Calculated properties

| crystal | case | method | remark | shortest S-Ru distance [Å] | Bader charge of the S solute [e] | expansion normal to the boundary, relative to the clean one [Å] |
|---|---|---|---|---|---|---|
| sulfur at a Σ7 (0001) twist boundary in hexagonal close-packed ruthenium | substituting for Ru, 2.26 solute atoms per nm² | r²SCAN | the solute changed the boundary's structure | 2.29 | -0.57 | -0.02 |